First-principles data

The (1 1 0) surface of LaYNi2Ge4 (Amm2, #38) (thickness t = 5.9 Å) was studied in PBEsol, where its surface energy equals 1.31 J/m².
Nb2Ga3Al3 (P-4m2, #115) was studied in B1WC (remark: doubtful), where its calculated widest gap near the Fermi level equals 0.342 eV and its calculated gap between filled and empty levels equals 0.342 eV.